crystal  case  method  remark  result
OH-covered monoclinic HfO2(-111) (2.3 terminal OH nm⁻², 2.3 bridging OH nm⁻²)  band of the W-F stretch of F bonded to Hf and W (mixed with the Hf-F stretch of F bonded to Hf and W; skeletal bend at W bonded to five F and two O; one mode per cell) at the reacting site after the step O-H* + WF6 → O-WF5* + HF, A_cell = 1.3 nm²  r2SCAN+rVV10  other bonds also changed, which the equation doesn't show; the product may have lower forms  mean length of the bonds involved in the stretch 2.098 Å; Cartesian spring constant between the bonded atoms along the internuclear axis 4.1 eV/Å²; relative contribution of the named vibration to the band 37 %
otherwise H-covered Si(110)  band of the Si-H stretch of SiH bonded to three Si (4 modes per cell) beside the reacting site before the step BCl3(g) → BCl2* + Cl* (at two bonded surface atoms (bare Si and bare Si)), 1.3 nm² cell  rev-vdW-DF2  -  mean length of the bonds involved in the stretch 1.508 Å
Mo(110)-(2×1)-O surface, 0.5 ML O in threefold hollows  band of the Si-O stretch of O bonded to three Mo and Si (mixed with the symmetric Mo-O stretch of O bonded to three Mo and Si; one mode per cell) at the reacting site after the step SiMe3(NMe2) → SiMe3* + NMe2*, A_cell = 1.1 nm²  rev-vdW-DF2  the product may have lower forms  mean length of the bonds involved in the stretch 1.729 Å
Ru(0001) with 0.25 ML of O in hcp hollows, (2×2)  band of the antisymmetric C-H stretch of CH3 bonded to three Ru (one mode per cell) at the reacting site after the step AlMe3 → AlMe2* + Me*, A_cell = 1.0 nm²  rev-vdW-DF2  the product may have lower forms  mean length of the bonds involved in the stretch 1.105 Å
amorphous InGaZnO4 with 6.9 OH/nm²  band of the O-H stretch of OH bonded to Ga and In (2 modes per cell) at the reacting site before the step O-H* + O-AlCl2* → (O)2AlCl* + HCl (earlier: AlCl3 monomer binds at O-H and loses Cl as HCl), A_cell = 1.2 nm²  r2SCAN+rVV10  one small patch, and a learned potential made the glass; other bonds also changed, which the equation doesn't show  mean length of the bonds involved in the stretch 0.965 Å; Cartesian spring constant between the bonded atoms along the internuclear axis 48.5 eV/Å²
surface-hydroxylated α-Al2O3(0001) with bridge-bonded OH at an areal density of 15.3 nm⁻²  band of the O-H stretch of hydrogen-bonded OH bonded to two Al (the higher in wavenumber of 2 such; one mode per cell) at the reacting site before the step O-H* + O-HfCl3* → (O)2HfCl2* + HCl (earlier: HfCl4 binds at O-H and loses Cl as HCl), A_cell = 1.4 nm²  r2SCAN+rVV10  -  mean length of the bonds involved in the stretch 0.964 Å; Cartesian spring constant between the bonded atoms along the internuclear axis 47.2 eV/Å²; H···Cl hydrogen-bond length 2.24 Å
clean Cu(110)  band of the antisymmetric N-C stretch of CH3 bonded to N (mixed with the rock of CH3 bonded to N; one mode per cell) at the reacting site after the step SiMe3(NMe2) → SiMe3* + NMe2*, A_cell = 1.1 nm²  rev-vdW-DF2  the product may have lower forms  mean length of the bonds involved in the stretch 1.467 Å
hydroxylated α-cristobalite SiO2(101) (single silanols, 4.9 OH/nm²)  band of the free O-H stretch of hydrogen-bonded OH2 bonded to La (one mode per cell) at the reacting site after the step La-O-H* + Hf(NMe2)4 → La-O-Hf(NMe2)3* + HNMe2 (earlier: LaCp3 binds at O-H and loses Cp as CpH, then H2O replaces the grafted group's Cp with OH, releasing CpH (twice)), A_cell = 1.6 nm²  rev-vdW-DF2  other bonds also changed, which the equation doesn't show; the product may have lower forms  mean length of the bonds involved in the stretch 0.971 Å
clean Ir(111)  band of the antisymmetric Ir-O stretch of O bonded to three Ir (2 modes per cell) at the reacting site after the step MoO2Cl2 → MoOCl2* + O*, A_cell = 1.0 nm²  r2SCAN+rVV10  the product may have lower forms  mean length of the bonds involved in the stretch 2.047 Å; Cartesian spring constant between the bonded atoms along the internuclear axis 7.9 eV/Å²
clean Rh(111)  band of the antisymmetric Si-C stretch of CH3 bonded to Si (mixed with the rock of CH3 bonded to Si; 2 modes per cell) at the reacting site after the step SiMe3(NMe2) → SiMe3* + NMe2*, A_cell = 1.0 nm²  r2SCAN+rVV10  the product may have lower forms  mean length of the bonds involved in the stretch 1.892 Å; Cartesian spring constant between the bonded atoms along the internuclear axis 12.7 eV/Å²; relative contribution of the named vibration to the band 56 %
β-Si3N4(0001) functionalized with NH2 at 6.0/nm² and NH at 6.0/nm²  band of the symmetric N-H stretch of weakly hydrogen-bonded NH2 bonded to Si (5 modes per cell) at the reacting site before the step N-MoF5* + NH3 → N-MoF4(NH2)* + HF (earlier: MoF6 binds at N-H and loses F as HF; one surface proton had also moved), A_cell = 1.5 nm²  GGA-PBEsol  -  mean length of the bonds involved in the stretch 1.023 Å
clean W(110)  band of the symmetric W-O stretch of O bonded to Mo and two W (mixed with the Mo-O stretch of O bonded to Mo and two W; one mode per cell) at the reacting site after the step MoO2Cl2 → MoO2Cl* + Cl*, A_cell = 1.1 nm²  GGA-PBEsol  the product may have lower forms  mean length of the bonds involved in the stretch 2.068 Å
hydroxylated monoclinic ZrO2(-111) slab carrying 4.5 bridging OH groups per square nanometer  band of the Zr-O stretch of OH bonded to Hf and Zr (one mode per cell) at the reacting site after the step O-HfCl3* + H2O → O-HfCl2(OH)* + HCl (earlier: HfCl4 binds at O-H and loses Cl as HCl), A_cell = 1.3 nm²  r2SCAN+rVV10  the product may have lower forms  mean length of the bonds involved in the stretch 2.182 Å; Cartesian spring constant between the bonded atoms along the internuclear axis 5.6 eV/Å²
clean (2 × 1) Ge(001) surface  band of the Ge-H stretch of GeH bonded to B and two Ge (one mode per cell) at the reacting site after the step BH3(g) → BH2* + H* (at the two atoms of one dimer (bare Ge and bare Ge)), A_cell = 2.6 nm²  r2SCAN+rVV10  other bonds also changed, which the equation doesn't show; the product may have lower forms  mean length of the bonds involved in the stretch 1.552 Å; Cartesian spring constant between the bonded atoms along the internuclear axis 14.0 eV/Å²
bare m-WO3(001)  band of the antisymmetric Hf-Cl stretch of Cl bonded to Hf (one mode per cell) at the reacting site after the step HfCl4 → HfCl3* + Cl*, A_cell = 1.1 nm²  r2SCAN+rVV10  the product may have lower forms  mean length of the bonds involved in the stretch 2.302 Å; Cartesian spring constant between the bonded atoms along the internuclear axis 15.8 eV/Å²
hydroxylated bixbyite Y2O3(111), with 3.1 bridging OH per nm²  band of the antisymmetric Mo-O stretch of O bonded to Mo and Y (2 modes per cell) at the reacting site after the step O-H* + MoO2Cl2 → O-MoO2Cl* + HCl, 1.9 nm² cell  rev-vdW-DF2  the product may have lower forms  mean length of the bonds involved in the stretch 1.743 Å
fluorinated MgO(111), with 13.1 bridging F per nm²  band of the antisymmetric Mg-F stretch of F bonded to three Mg (mixed with the Mg-F stretch of F bonded to three Mg; motion of the slab's own bonds; 15 modes per cell), A_cell = 0.9 nm²  GGA-PBEsol  -  mean length of the bonds involved in the stretch 1.969 Å
GaN(10-10) surface with each top-layer Ga capped by one NH2 and each top-layer N by one H  band of the symmetric N-H stretch of weakly hydrogen-bonded NH2 bonded to Ga (2 modes per cell) at the reacting site before the step N-H* + SiMe3(NMe2) → N-SiMe3* + HNMe2, A_cell = 1.0 nm²  rev-vdW-DF2  -  mean length of the bonds involved in the stretch 1.029 Å
pristine β-Ga2O3(010)  band of the antisymmetric C-H stretch of CH3 bonded to Si (4 modes per cell) at the reacting site after the step SiMe3(NMe2) → SiMe3* + NMe2*, A_cell = 1.4 nm²  r2SCAN+rVV10  the product may have lower forms  mean length of the bonds involved in the stretch 1.095 Å; Cartesian spring constant between the bonded atoms along the internuclear axis 29.8 eV/Å²